With PET-OMat-S+D3(BJ) (machine-learned potential), we obtain for monoclinic CsSrI2Cl (space group No. 6) a bulk modulus B of 15 GPa.
Calculations on Nb2MoCo9 (space group R3m) with SevenNet-l3i5 (machine-learned potential) yield a bulk modulus B of 221 GPa.
With EAM (force field), we obtain for rhombohedral Ti3Mo3Co7 (space group No. 160) a bulk modulus B of 160 GPa.
With PET-MAD-S 1.6 (machine-learned potential), we obtain for trigonal Cd2AsCl (space group No. 156) a bulk modulus B of 32 GPa.
Calculations on tetragonal SnSi2Ge3 (space group No. 119) with DFT-PBE yield a bulk modulus B of 63 GPa.
Calculations on triclinic Ga6As3PN2 (space group No. 1) with PET-OMat-S (machine-learned potential) yield a bulk modulus B of 85 GPa.
Calculations on cubic PbSi3Ge4 (space group No. 215) with PET-OMAD-S (machine-learned potential) yield a bulk modulus B of 66 GPa.
Calculations on monoclinic In4Al4S3Se5 (space group No. 6) with PET-OMAD-S+D3(BJ) (machine-learned potential) yield a bulk modulus B of 36 GPa.
With MACE-MPA-0 (machine-learned potential), we obtain for rhombohedral In3GaAlAs5 (space group No. 160) a bulk modulus B of 55 GPa.
With PET-OMAD-S+D3(BJ) (machine-learned potential), we obtain for monoclinic NbSeSBr2 (space group No. 8) a bulk modulus B of 35 GPa.
With PET-MAD-S 1.6 (machine-learned potential), we obtain for hexagonal Ba2PtAuAs2 (space group No. 187) a bulk modulus B of 59 GPa.
With DFT-PBEsol, we obtain for monoclinic Al2Ga2PAs2Sb (space group No. 3) a bulk modulus B of 68 GPa.
Calculations on Pt with DFT-PBE yield a bulk modulus B of 250 GPa. When Pt (Fm-3m) is measured, the bulk modulus is 278 GPa (compressibility).
Calculations on orthorhombic K3AuSi3Ge (space group No. 31) with PET-MAD-S 1.6 (machine-learned potential) yield a bulk modulus B of 24 GPa.
With PET-MAD-S 1.6 (machine-learned potential), we obtain for hexagonal Ta2VN3 (space group No. 174) a bulk modulus B of 263 GPa.
With MACE-MPA-0+D3(BJ) (machine-learned potential), we obtain for monoclinic In2Ga2Te2SeS (space group No. 8) a bulk modulus B of 27 GPa.
With MACE-MPA-0+D3(BJ) (machine-learned potential), we obtain for InGa2Al3As5P (space group Cm) a bulk modulus B of 80 GPa.
With MACE-MPA-0 (machine-learned potential), we obtain for orthorhombic HfTiN2 (space group No. 59) a bulk modulus B of 260 GPa.
Calculations on monoclinic PtPd3Ge2Si2 (space group No. 6) with PET-OMat-S (machine-learned potential) yield a bulk modulus B of 137 GPa.
Calculations on MoSi2C3 (space group P3m1) with DFT-PBE yield a bulk modulus B of 213 GPa.
Calculations on Ge6SiC3 (space group Cm) with PET-OMat-S (machine-learned potential) yield a bulk modulus B of 113 GPa.
Calculations on cubic K2TaNbO6 (space group No. 225) with DFT-PBEsol yield a bulk modulus B of 197 GPa.
Calculations on Mg2SiGeP4 (space group I-4) with DFT-PBEsol yield a bulk modulus B of 72 GPa.
With MACE-MPA-0 (machine-learned potential), we obtain for orthorhombic Na4SeSO8 (space group No. 22) a bulk modulus B of 38 GPa.
Calculations on rhombohedral GaLuO3 (space group No. 161) with MACE-MPA-0 (machine-learned potential) yield a bulk modulus B of 151 GPa.
With DFT-PBE, we obtain for orthorhombic SiSeS (space group No. 24) a bulk modulus B of 22 GPa.
Calculations on rhombohedral Sc2InGaO6 (space group No. 146) with SevenNet-l3i5 (machine-learned potential) yield a bulk modulus B of 168 GPa.
Calculations on cubic Rb8Se3S (space group No. 221) with DFT-PBE yield a bulk modulus B of 14 GPa.
Calculations on Si3Ge (space group P-4m2) with PET-OMat-S (machine-learned potential) yield a bulk modulus B of 80 GPa.
With rigid-ion Morse (force field), we obtain for monoclinic Ba2SrCo3O6 (space group No. 5) a bulk modulus B of 70 GPa.
With SevenNet-0 (machine-learned potential), we obtain for trigonal Pd3Au2CuSn6 (space group No. 164) a bulk modulus B of 83 GPa.
With MACE-MPA-0 (machine-learned potential), we obtain for rhombohedral CuInSnGeO6 (space group No. 146) a bulk modulus B of 125 GPa.